First-principles data

## WMoS2Se2 (Pm, monoclinic)
PBE+D3(BJ) results
formation energy: -0.81 eV/atom

## MoOS (P4/nmm, tetragonal), 2D sheet, 1 monolayer
DFT (PBE) results
remark: doubtful: it includes the strain energy of another functional's geometry
formation energy: -0.82 eV/atom

## WMoC (P3m1, trigonal)
PET-MAD-S 1.6 (machine-learned potential) results
formation energy: -0.05 eV/atom

## Pt4Ni3PdSi8 (Pm, monoclinic)
PET-OMat-S (machine-learned potential) results
formation energy: -0.57 eV/atom

## Sc2Ta2GaAs (F222, orthorhombic)
DFT (PBE) results
formation energy: -0.51 eV/atom

## Cd5S3SeTe (R3m)
DFT (PBEsol) results
formation energy: -0.55 eV/atom

## SbSI (Pnma, orthorhombic)
TPSS results
remark: doubtful: it includes the strain energy of another functional's geometry
formation energy: -0.37 eV/atom
measured: SbSI (phase not stated): formation enthalpy = -25.4 kcal/mol, or -0.367 eV/atom (vapour pressure measurement)

## Pd2SiGe (P21, monoclinic)
r2SCAN meta-GGA results
remark: doubtful: it includes the strain energy of another functional's geometry
formation energy: -0.30 eV/atom

## NbPt2 (Immm, orthorhombic)
DFT (PBE) results
formation energy: -0.71 eV/atom

## TiTaW2 (Cmm2, orthorhombic)
DFT (PBE) results
remark: doubtful: it includes the strain energy of another functional's geometry
formation energy: 0.04 eV/atom

## MgHfTiO5 (Amm2, orthorhombic)
r2SCAN meta-GGA results
remark: doubtful: it includes the strain energy of another functional's geometry
formation energy: -3.48 eV/atom

## HfTaN2 (P-6m2)
PET-MAD-S 1.6 (machine-learned potential) results
formation energy: -1.62 eV/atom

## Ca3MgTe8 (R-3, rhombohedral)
SevenNet-0 (machine-learned potential) results
formation energy: -0.91 eV/atom

## Na2BiNbO6 (Fm-3m, cubic)
r2SCAN meta-GGA results
formation energy: -1.96 eV/atom

## Mg2GeSiN4 (Pc, monoclinic)
PET-MAD-S 1.6 (machine-learned potential) results
formation energy: -1.07 eV/atom

## Ru2FePb (Fm-3m, cubic)
DFT-LDA results
remark: doubtful: it includes the strain energy of another functional's geometry
formation energy: 0.47 eV/atom

## Ti3Mo2WSe12 (P-62m, hexagonal)
LDA+SOC results
remark: doubtful: it includes the strain energy of another functional's geometry
formation energy: -0.83 eV/atom

## cubic Rb2S
r2SCAN+D3(BJ) results
remark: doubtful: it includes the strain energy of another functional's geometry
formation energy: -1.29 eV/atom
measured: formation enthalpy = -83.2 kcal/mol (298 K)

## Pd4Si3Ge (Pm, monoclinic)
DFT (PBEsol) results
formation energy: -0.58 eV/atom

## Ga2TeS (R3m, rhombohedral)
rev-vdW-DF2 results
formation energy: -0.46 eV/atom

## TaGe2Sb (R3m)
PET-OMat-S (machine-learned potential) results
remark: doubtful: it relaxed to a cell whose proportions differ from the given one's by over 8%
formation energy: 0.20 eV/atom

## Nd2SbO2 (I4/mmm, tetragonal)
DFT (PBE) results
formation energy: -2.58 eV/atom

## GeSiO4 (Pmn21, orthorhombic)
optB88-vdW results
remark: doubtful: it includes the strain energy of another functional's geometry
formation energy: -2.32 eV/atom

## Cs2SnPbCl3Br3 (Pm, monoclinic)
PET-MAD-S 1.6 (machine-learned potential) results
formation energy: -1.64 eV/atom